SnIrSe (001) [Pbca, #61], against: InP; band alignment in G0W0 (on r2SCAN's bands) (remark: about 0.6 eV more on a face of like energy); G0W0 conduction band offset relative to InP for the most stable surface -0.19 eV